Simulation summary

Q: What does r2SCAN meta-GGA give for Ti3C2Ge (P63/mmc)?
A: The N(E) within ~0.4 eV of EF is 0.308 states/eV per atom.